DFT results

a-SiO₂ with a surface OH coverage of 4.1 per nm², reaction [C2H2N3]* + MoO2Cl2 → Cl* + [C2H2N3]MoO2Cl at a full inhibitor layer of 1,2,4-triazole (bound by triazole + OH* → C2H2N3* + H2O; 3.4 per nm²), 1.45 nm² cell, gas at 10 Pa
functional: transition-state theory on r²SCAN+rVV10
remark: not checked against measurements; from a constrained structure, not a true saddle; one patch of a glass that a learned potential made; the slab has a lower form; with estimated vibrations
Arrhenius activation energy of the surface reaction starting from the adsorbed state at 400 °C: 1.82 eV
log10 of the attempt frequency for reaction from the adsorbed state in s⁻¹ at 400 °C: 13.2
log10 of the surface reaction rate constant relative to the adsorbed state, k in s⁻¹, T = 400 °C: -0.4
log10 k_r (reverse reaction, k_r in s⁻¹) at 400 °C: 5.6
log10 γ (γ = reaction probability per collision) at 400 °C: -10.7

AlN(101̄0) surface with each top-layer Al capped by one OH and each top-layer N by one H, band of the bend of NH bonded to three Al (10 modes per cell), 0.9 nm² cell
functional: rev-vdW-DF2
intensity-weighted centroid of the harmonic frequencies: 926 cm⁻¹

baddeleyite (ZrO₂), complex of lanthanum substituting for zirconium and hydrogen at an interstitial site, charge 0, C1 symmetry, local vibrational mode: the highest of 2, mainly a stretch of O-H
functional: HSE06 at r²SCAN's lattice
remark: the structure may be metastable in r2SCAN; rough, as the stretch pulls hard on its neighbours
harmonic vibrational frequency: 3517 cm⁻¹

amorphous phase of In-Ga-Zn-O with 4:2:3 cation stoichiometry, Ga atom (bonded to 4 O; 2.12 Å from the defect) at an O vacancy (charge +2; the missing O was bonded to 1 Ga and 2 Zn; nearest metals Zn at 2.0 Å, Ga at 2.1 Å, Zn at 2.3 Å, In at 3.5 Å and Ga at 3.6 Å)
functional: r2SCAN meta-GGA
remark: such values missed their lab check; a learned potential made the glass
nuclear quadrupole coupling constant C_Q of ⁷¹Ga: -17.9 MHz
η_Q: 0.83

non-crystalline InGaZnO₄, O atom (bonded to 2 In and 1 Ga; 2.80 Å from the defect) at an O vacancy (charge 0; the missing O was bonded to 2 In and 1 Ga; nearest metals In at 1.9 Å, In at 1.9 Å, Ga at 3.0 Å, In at 3.1 Å and Ga at 3.5 Å)
functional: HSE06 on r²SCAN geometries
remark: such values missed their lab check; a learned potential made the glass
¹⁷O QCC (C_Q): 4.99 MHz

gaseous GaF(NH2), name: amidofluorogallium
functional: B2GP-PLYP-D3(BJ)//ωB97X-D3(BJ)
remark: not checked against measurements
ionization energy without geometry relaxation: 9.09 eV
IP_ad: 7.84 eV
vertical electron affinity: 1.59 eV
AEA: 2.04 eV
vertical detachment energy of the anion: 2.42 eV

F-terminated Si dangling bond (Si2O≡Si-F) near the SiO₂/Si(001) interface, 1.3 Å into the Si from interface 1
functional: HISS
remark: one site in one model; shallow levels aren't counted; a lower structure may be missing
defect charge stable across the Si bandgap: 0.00 e

second intermediate in the aqueous cleavage of the Si-O bond of Si(OH)F2-OSiH3 (a cluster model of SiO2) by HF with acetic acid, 3 further explicit waters, etchant at 1 mol/L, its parts already together, associative path; at this point: adduct
functional: ωB97M-V/SMD//B3LYP-D4
Wiberg bond index of the Si–O bond to the leaving group: 0.40
IAO atomic charge at the Si centre: 2.02 e
IAO-derived partial atomic charge on the O being displaced: -0.86 e

H/m-HfO₂(1̄11) (bare surface), coverage 0.76 per nm²
functional: r²SCAN+rVV10
adsorbate net charge from Bader analysis: 0.58 e
adsorption-induced vacuum level shift: -0.19 eV
magnitude of the net Hirshfeld spin moment on the adsorbate: 0.00 μB

wurtzite-type ZnO with magnesium substituted on 16.7% of the cation sites, (0001) film at -1% biaxial strain, one quasi-random Zn40Mg8O48 cell, uniform polarization reversal through the layered hexagonal structure
functional: HSE06 on r²SCAN+rVV10 geometries
theoretical band gap (at the transition state): 3.28 eV

amorphous In-Zn oxide (In:Zn = 1:5), Zn atom (bonded to 4 O; 4.00 Å from the defect) at an O vacancy (charge 0; the missing O was bonded to 4 Zn; nearest metals Zn at 1.7 Å, Zn at 1.9 Å, Zn at 2.1 Å, Zn at 2.8 Å and Zn at 2.9 Å)
functional: r2SCAN meta-GGA
remark: such values missed their lab check; a learned potential made the glass; it may ionize in a larger cell
⁶⁷Zn quadrupolar coupling constant C_Q: 15.2 MHz
η_Q: 0.84

gas-phase dissociation OsCp → Os + Cp
functional: PBE0-D3(BJ)//ωB97X-D3(BJ)
remark: not checked against measurements; a structure keeps a stray imaginary mode
energy required to break the bond at T = 0 K: 3.47 eV

reaction cyclo[CH(SiCl3)CHCHCHCH]* → cyclo[CH(SiCl2)CHCHCHCH]* + Cl* on Ni/Si-terminated NiSi(010) (axes b < a < c)
functional: RPBE//rev-vdW-DF2
transition-state energy relative to the adsorbed reactant: 1.58 eV
energy of the activated complex relative to the reactant in the gas phase: 0.80 eV

clean strained-Si (001) surface (2×1, +1.5% in-plane strain), reaction SiH2Cl2(g) → SiH2Cl* + Cl* (dissociative adsorption; the two halves go to the two atoms of one dimer) at whichever two nearby dimer atoms give the lowest path (bare Si and bare Si), 2.44 nm² cell
functional: RPBE//r²SCAN+rVV10
remark: r2SCAN+rVV10 missed its lab check on barriers; a barrierless path may exist
barrier height referenced to the adsorbed state: 0.19 eV
apparent activation energy (TS relative to the separated reactants): 0.31 eV
reverse reaction barrier: 1.90 eV
overall reaction barrier, maximum energy rise from any state to a subsequent state: 0.31 eV

polar orthorhombic (Pca21) ZrO₂ with Zn on 3.12% of the cation sites and compensating vacancies on 1.56% of the O sites, (111) film at -2% biaxial strain, one quasi-random Zr31ZnO63 cell
functional: r²SCAN+rVV10
remark: not checked against measurements
lattice constant a: 5.222 Å
b lattice parameter: 5.028 Å
lattice parameter c: 5.061 Å

β-Ga₂O₃ in C2/m, monoclinic, tellurium substituting for oxygen, on the O site with 3 Ga neighbours at a mean 1.91 Å, net spin 1 μB at charge +3 and 0 μB at charge +2
functional: HSE06 hybrid DFT
remark: one charge is never the lowest (negative U); such barriers missed their lab check, and real ones can be far lower
E_b,n (classical, CC diagram, q = +3 before capture): 0.63 eV
Marcus barrier height for electron trapping at the defect with charge +3: 0.57 eV

initially unpassivated iridium (111) surface with bromine adsorbed to an areal density of 15.7 atoms/nm², removal of one surface atom as IrBr2(g), 0.76 nm² cell
functional: rev-vdW-DF2//r²SCAN+rVV10
remark: not checked against measurements; a rebuilt layer, which a real surface needn't reach; an upper bound
ΔE_rem (minimum over sites found, any ligands supplied by the surface): 3.65 eV

amorphous phase of In-Ga-Zn-O with 1:1:2 cation stoichiometry, O atom (bonded to 1 Ga and 3 Zn at 1.86 to 2.19 Å), defect-free, quenched sample 4
functional: HSE06 on r²SCAN geometries
remark: such values missed their lab check; a learned potential made the glass; the sign means little, as η is near 1
¹⁷O QCC (C_Q): -3.13 MHz

the reaction Ru(CH2C(CH)CH2)(CO)3* → Ru(CO)3* + CH2C(CH)CH2* on Ru(0001)
functional: RPBE//rev-vdW-DF2
remark: a ligand is bound by another atom than usual; only an estimate, as no saddle converged
transition-state energy relative to the adsorbed reactant: 0.17 eV

amorphous indium zinc oxide with an atomic In:Zn ratio of 1:2, In atom (with a share of the trapped electrons; neighbours O at 2.22, 2.22, 2.35 and 2.43 Å; nearest metal Zn at 2.69 Å; 1.93 Å from the defect) at an O vacancy holding one H (charge -1; as H on metal; the missing O was bonded to 1 In and 3 Zn; nearest metals In at 1.9 Å, Zn at 1.9 Å, Zn at 2.3 Å, Zn at 2.4 Å and Zn at 3.6 Å)
functional: HSE06 ΔSCF on r²SCAN geometries
remark: not checked against measurements; a learned potential made the glass; it may ionize in a larger cell; metals trap two of the electrons, and in HSE06 such forms are almost never as stable as charge +1; without the cell's charged background, about 0.2 eV higher per unit of positive charge
In 3d BE shift vs. mean In BE of the defect-free film: -0.70 eV

sphalerite-type GaN with B occupying 12.5% of the cation sublattice, stress-free, one quasi-random Ga42B6N48 cell
functional: r2SCAN meta-GGA
remark: not checked against measurements
energy relative to the wurtzite phase: 1.0 meV per formula unit

bare Ru(0001) versus methylated amorphous SiO2 (a model of SiOCH), with 2.8 Si-CH3 and 1.4 OH per nm², initial uptake of (2,4-dimethylpentadienyl)(ethylcyclopentadienyl)ruthenium after the inhibitor butanal (100 Pa; a layer with a one-molecule gap in each cell wherever it stays), precursor at 10 Pa
functional: transition-state theory on r²SCAN+rVV10 (no better than guessing on published processes)
remark: this method missed its lab check on sticking probabilities; first steps on ideal surfaces, not a film's selectivity; one patch of a glass that a learned potential made; the slab may have a lower form; this approach missed its lab check on selectivity; uptake on Ru(0001) may be too high; uptake on SiOCH may be too low
log10(R_Ru(0001)/R_SiOCH) for uptake at 250 °C: 9.1
log10(R_Ru(0001)/R_SiOCH) for uptake at 350 °C: 7.1

wurtzite-type AlN with scandium substituted on 16.7% of the cation sites, (0001) film at +3% biaxial strain, one quasi-random Al40Sc8N48 cell, uniform polarization reversal through the layered hexagonal structure
functional: HSE06 on r²SCAN+rVV10 geometries
remark: not checked against measurements
switching barrier E_b: 134.3 meV per formula unit

wurtzite-type ZnO with cadmium substituted on 25% of the cation sites, stress-free, one quasi-random Zn36Cd12O48 cell
functional: DFT (PBEsol)
remark: not checked against measurements; the gap is narrow, which makes responses unsure
ε_11^S (static, ⊥ c): 12.02
static relative permittivity ε_r along c at constant strain: 12.63